Within HSE06 on r2SCAN geometries, Be-doped SiGe (F-43m, 6.25% of Si sites substituted, 1.5×10²¹ cm⁻³) (ordered alloy, periodic dopants in charge state q = 0, undoped lattice parameters from r2SCAN, w/o SOC) (remark: this method missed its lab check) is found to have a hole optical effective mass of 0.386 mₑ and a ħω_p of 3.23 eV.

2H-MoSe2 (P63/mmc) with Sb on 2.08% of the Se sites (6.7×10²⁰ cm⁻³) (bulk layered crystal, periodic array of neutral dopants, at the undoped r2SCAN+rVV10 lattice, no spin-orbit coupling) was studied in r2SCAN on r2SCAN+rVV10 geometries (remark: the same calculation in HSE06 missed its lab check; the mass is rough, as the band is strongly mixed; the sampled k-points may miss some valleys), where its hole optical effective mass equals 1.13 mₑ and its ħω_p equals 0.908 eV.

cubic BN (F-43m) with C on 6.25% of the N sites (5.3×10²¹ cm⁻³) (periodic array of neutral dopants, at the undoped r2SCAN lattice, no spin-orbit coupling) was studied in r2SCAN (remark: the same calculation in HSE06 missed its lab check; the mass is rough, as the band is strongly mixed), where its hole optical effective mass equals 0.786 mₑ and its ħω_p equals 3.05 eV.

thallium-doped Si3Ge (P-4m2) with [Tl_Si] = 1.5×10²¹ cm⁻³ (4.17% of that sublattice) (chemically ordered alloy, neutral supercell dopants, site coordinated by 2 Si + 2 Ge, host r2SCAN lattice constants, mm2 site symmetry, SOC neglected) was studied in LAK on r2SCAN geometries (remark: the same calculation in HSE06 missed its lab check; another form is close in energy, and other methods may prefer it; the band is ill-defined at some k-points; the mass is rough, as the band is strongly mixed), where its hole optical effective mass equals 0.403 mₑ and its ħω_p equals 2.27 eV.

Within LAK on r2SCAN geometries, AlP (F-43m) with Zn on 6.25% of the Al sites (1.5×10²¹ cm⁻³) (periodic array of neutral dopants, at the undoped r2SCAN lattice, no spin-orbit coupling) (remark: the same calculation in HSE06 missed its lab check; the mass is rough, as the band is strongly mixed) is found to have a hole optical effective mass of 0.697 mₑ and a ħω_p of 1.73 eV.

Si-doped AlAs (F-43m, 6.25% of As sites substituted, 1.4×10²¹ cm⁻³) (neutral dopants arranged periodically, fixed undoped r2SCAN cell, without spin-orbit interaction) was studied in TASK on r2SCAN geometries (remark: the same calculation in HSE06 missed its lab check; the mass is rough, as the band is strongly mixed), where its hole optical effective mass equals 0.562 mₑ and its ħω_p equals 1.83 eV.

HfS2:N (space group P-3m1) with N substituting 5.56% of S, [N_S] = 1.7×10²¹ cm⁻³ (layered bulk, neutral dopants in a periodic supercell, undoped r2SCAN+rVV10 lattice parameters, without SOC) was studied in HSE06 on r2SCAN+rVV10 geometries (remark: this method missed its lab check), where its hole optical effective mass equals 0.898 mₑ and its ħω_p equals 1.59 eV.

Ga-site-doped GaP (F-43m) with 3.9×10²⁰ Zn atoms per cm³ (1.56% of that sublattice) (neutral dopants arranged periodically, fixed undoped r2SCAN cell, without spin-orbit interaction) was studied in LAK on r2SCAN geometries (remark: the same calculation in HSE06 missed its lab check), where its hole optical effective mass equals 0.491 mₑ and its ħω_p equals 1.04 eV.

Within LAK on r2SCAN geometries, AlP (F-43m) with Cd on 6.25% of the Al sites (1.5×10²¹ cm⁻³) (periodic array of neutral dopants, at the undoped r2SCAN lattice, no spin-orbit coupling) (remark: the same calculation in HSE06 missed its lab check; the mass is rough, as the band is strongly mixed) is found to have a hole optical effective mass of 0.747 mₑ and a ħω_p of 1.68 eV.

Al-site-doped AlSb (F-43m) with 5.4×10²⁰ Zn atoms per cm³ (3.12% of that sublattice) (non-SOC calculation, ordered array of charge-neutral dopants, undoped r2SCAN+rVV10 cell parameters) was studied in LAK on r2SCAN geometries (remark: the same calculation in HSE06 missed its lab check), where its hole optical effective mass equals 0.423 mₑ and its ħω_p equals 1.32 eV.

Within TASK on r2SCAN geometries, Ge-site-doped SiGe (F-43m) with 3.7×10²⁰ Zn atoms per cm³ (1.56% of that sublattice) (ordered alloy, periodic dopants in charge state q = 0, undoped lattice parameters from r2SCAN, w/o SOC) (remark: the same calculation in HSE06 missed its lab check; the mass is rough, as the band is strongly mixed) is found to have a hole optical effective mass of 0.332 mₑ and a ħω_p of 1.74 eV.

Within LAK on r2SCAN geometries, As-site-doped AlAs (F-43m) with 6.8×10²⁰ Ge atoms per cm³ (3.12% of that sublattice) (neutral dopants arranged periodically, fixed undoped r2SCAN cell, without spin-orbit interaction) (remark: the same calculation in HSE06 missed its lab check; the mass is rough, as the band is strongly mixed) is found to have a hole optical effective mass of 0.571 mₑ and a ħω_p of 1.28 eV.